First-principles data

* the gas-phase reaction [ZnMeF]2 → 2 ZnMeF: ωB97M-V//PBE0-D3(BJ) (remark: not checked against measurements) Gibbs free energy change of the reaction at 500 K and 1 bar 44 kJ/mol, Gibbs free energy change of the reaction at 700 K and 1 bar 14 kJ/mol
* the gas-phase reaction Ag(C5Me5) → Ag + C5Me5: ωB97M-V//PBE0-D3(BJ) (remark: not checked against measurements) Gibbs free energy change of the reaction at 500 K and 1 bar 47 kJ/mol, Gibbs free energy change of the reaction at 700 K and 1 bar 22 kJ/mol